DFT results

Task: estimate the DFT-PBEsol result for MnAu in #12.
Answer: distance from gold to the closest atom in its first coordination shell 2.728 Å and distance from Au to its farthest first-shell neighbor 2.933 Å

Q: What does DFT-r2SCAN give for Au2CuSn3 in #8?
A: The distance from gold to the closest atom in its first coordination shell is 2.631 Å and the distance from Au to its farthest first-shell neighbor is 2.969 Å.